At the RPBE + transition-state theory with a kT/h prefactor level, an N dangling bond (backed by three Ga) near the interface of SiO2 on the polar faces of Al0.25Ga0.75N (0.9 Å into the Al0.25Ga0.75N from interface 2, the N face, (000-1), of Al0.25Ga0.75N against SiO2, total charge 0, reaction: N-H + H′2 → N-H′ + HH′) (remark: one path at one site in one model; not checked against measurements) shows an order of magnitude, log10(k/s⁻¹), of the forward rate with zero-point vibrational energy correction at 125 °C of -20.9, an order of magnitude, log10(k/s⁻¹), of the forward rate with zero-point vibrational energy correction at 400 °C of -6.9, a zero-point-corrected log10 of the reverse reaction rate in s⁻¹ at 125 °C of -20.9 and a zero-point-corrected log10 of the reverse reaction rate in s⁻¹ at 400 °C of -6.9.